* Ir(111)-(2×2) with 0.25 ML of O in fcc sites, surface Ir atom (bonded to 9 Ir, and to Cl of the adsorbate; 1.2 Å below the adsorbate-free surface's top heavy atom; one of 3 alike) beside reacted SOCl2 (split into ClOS (on Ir and O) and Cl (on Ir)), coverage 0.98 per nm²: r2SCAN ΔSCF on r2SCAN+rVV10 geometries (remark: other products may be lower) Ir 4f7/2 binding energy (referenced to the Fermi level, calibrated to one measured line) 60.58 eV, Ir 4f7/2 binding energy shift relative to the substrate peak -0.23 eV, Ir 4f7/2 BE shift from the substrate line (initial-state part only) -0.24 eV, final-state (screening) contribution to the Ir 4f7/2 binding energy shift from the substrate line 0.01 eV